First-principles data

## Hf4NiPd3Ti4 (space group Pm)
HSE06 results
mean density of states in a window of roughly ±0.4 eV centred on EF: 0.575 states/eV per atom

## CuMgY (space group P-62m)
r2SCAN+SOC results
mean density of states in a window of roughly ±0.4 eV centred on EF: 0.796 states/eV per atom

## hcp Fe (space group P63/mmc), Ru substituting for Fe, 1 in 36
r2SCAN results
mean density of states in a window of roughly ±0.4 eV centred on EF: 1.089 states/eV per atom
spin polarization ratio near the Fermi energy: -56.59 %
maximum site-projected spin moment: 2.652 μB

## Ir3W (space group Pm-3m)
v2-sregTM results
mean density of states in a window of roughly ±0.4 eV centred on EF: 0.763 states/eV per atom

## Ir2Ni3Cu3Al8 (space group P4mm), neutral Ir vacancy (8-fold site), 32-atom cell
LDA results
mean density of states in a window of roughly ±0.4 eV centred on EF: 0.311 states/eV per atom

## Hf2Se4Te2Ti (space group C2/m)
r2SCAN results
remark: doubtful
mean density of states in a window of roughly ±0.4 eV centred on EF: 0.273 states/eV per atom

## BNbPt (space group Cmcm), O_i (q = 0) center, 30-atom cell
r2SCAN+rVV10 results
mean density of states in a window of roughly ±0.4 eV centred on EF: 0.354 states/eV per atom

## 1T-vanadium(IV) selenide (space group P-3m1), In_V center, 1 in 9
rVV10 results
mean density of states in a window of roughly ±0.4 eV centred on EF: 0.715 states/eV per atom
spin polarization ratio near the Fermi energy: 4.86 %

## Ag2Pd3S (space group P4132), Ag_Pd (q = 0) center, 24-atom cell
BLYP results
mean density of states in a window of roughly ±0.4 eV centred on EF: 0.330 states/eV per atom

## BaBiCu (space group P-6m2), Cd_Cu center, 1 in 8
vdW-DF2 results
mean density of states in a window of roughly ±0.4 eV centred on EF: 0.365 states/eV per atom

## Y8As4PSe3 (space group R-3m), neutral As vacancy (site 2 of 2), 32-atom cell
LDA results
mean density of states in a window of roughly ±0.4 eV centred on EF: 0.340 states/eV per atom

## ordered W0.75Mo0.25Si2 (space group P4/mmm)
r2SCAN results
mean density of states in a window of roughly ±0.4 eV centred on EF: 0.102 states/eV per atom

## CuFePd3 (space group C2/m)
BEEF-vdW results
mean density of states in a window of roughly ±0.4 eV centred on EF: 0.761 states/eV per atom
spin polarization ratio near the Fermi energy: -33.36 %
maximum site-projected spin moment: 2.984 μB

## Ge2Mn3Sn (space group P6/mmm), In_Ge center, 1 in 12
AM05 results
mean density of states in a window of roughly ±0.4 eV centred on EF: 0.640 states/eV per atom
spin polarization ratio near the Fermi energy: -14.11 %
total spin moment ms of the cell: 35.94 μB
maximum site-projected spin moment: 2.195 μB

## CSi4Sn (space group Cm)
TM results
mean density of states in a window of roughly ±0.4 eV centred on EF: 0.132 states/eV per atom

## Cu6PdRh (space group P4/mmm), Rh_Cu (q = 0) center (next to 8 Cu, 2 Pd and 2 Rh), 32-atom cell
OFR2 results
mean density of states in a window of roughly ±0.4 eV centred on EF: 0.745 states/eV per atom

## ordered TaW0.25Mo0.75 (space group Pmmm), V_Mo (q = 0) center (site 2 of 2), 32-atom cell
HSE03 results
mean density of states in a window of roughly ±0.4 eV centred on EF: 0.742 states/eV per atom

## GaAl2N2P (space group P3m1)
MS2 results
mean density of states in a window of roughly ±0.4 eV centred on EF: 0.042 states/eV per atom

## tetragonal spinel nickel(II) chromite, Li_Ni center, 1 in 4
r2SCAN results
mean density of states in a window of roughly ±0.4 eV centred on EF: 0.490 states/eV per atom
spin polarization ratio near the Fermi energy: 57.40 %
total spin moment ms of the cell: 29.01 μB
maximum site-projected spin moment: 2.814 μB

## MgPt2 (space group I41/amd), Pb substituting for Mg, 1 in 8
PBEsol results
mean density of states in a window of roughly ±0.4 eV centred on EF: 0.444 states/eV per atom

## Hf3CP (space group Cmcm), B substituting for C, 1 in 6
MS-PBEl results
mean density of states in a window of roughly ±0.4 eV centred on EF: 0.393 states/eV per atom

## NiPd2Sc3Sn3 (space group P31m), In_Sn center, 1 in 9
OFR2 results
mean density of states in a window of roughly ±0.4 eV centred on EF: 0.362 states/eV per atom

## Se4Ti3 (space group P63/m), Ga_Ti center, 16.7% Ga
LDA results
mean density of states in a window of roughly ±0.4 eV centred on EF: 0.663 states/eV per atom

## CoNi2Si3 (space group P4/mmm)
WC results
mean density of states in a window of roughly ±0.4 eV centred on EF: 0.460 states/eV per atom